First-principles data

crystal	symmetry	case	functional	remark	mean electron effective mass [m_e]
PbCd2ZnSe4	Cm	-	r2SCAN	-	0.20
ordered Cd0.4Mg0.6S0.6Se0.4	Imm2	+1.6% biaxial strain in (010), no Poisson relaxation	r2SCAN	-	0.21
Cs1 Mn1 Sb1	P4/nmm	-	PBEsol	doubtful	0.57
Be1 Li2 Mg1 N2	R3m	-	HSEsol	-	0.37
Br1 Te1	P-1	-	r²SCAN+D3(BJ)	-	0.31
Cl3 In1	-	atomically thin sheet	HSEsol	-	0.73
ordered Bi2S1.5Te1.5	Cm	+3% biaxial strain in (0001), no Poisson relaxation	r²SCAN+D3(BJ)	-	0.25
Ba1 Bi2 Hf1 O8	C2/m	-	LDA	-	0.29
Ge1 Hf1 O4	P21/c	-	PBEsol	-	0.42
C3H6N6O5	P21/c	at 3 GPa	TM	doubtful	6.29
Br4 Cl2 Cs2 Ti1	I4/mmm	-	PBEsol	-	1.73
Lu2AlNbO7	Cm	-	vdW-DF-cx	doubtful	2.56
Fr1 Nb1 Rb2 Te4	I-42m	-	HSE06	-	0.80
F6 Ge1 Mg1	P-31c	-	BEEF-vdW	-	0.66
ordered Cs0.5Rb0.25K0.25CdP	C2/m	biaxially strained by -1% in the (010) plane	PBEsol	-	0.05
Ca1 O4 S1	I41/a	-	r2SCAN	-	1.23
Li14 N6 O3 P2	P-3	biaxially strained by -1.2% in the (0001) plane	PBEsol	doubtful	0.67
C26H10F2N4S2	P-1	at 3 GPa	rVV10	doubtful: the cell isn't fully relaxed	0.85
Cd4Mg3S6Se	R3m	-	r2SCAN	-	0.22
Pb2La2ZnW2O12	R-3	-	OFR2	doubtful	2.15
ordered RbTe0.5Se0.5S2	P1	-	mTASK	doubtful	0.98
B2 BaS	-	-	GLLB-SC	-	0.40
S2 Se2 Te2 W3	P3m1	at 0.5 GPa	r²SCAN+rVV10	-	0.58
In2PbZrO6	R3	-	BLYP	-	1.00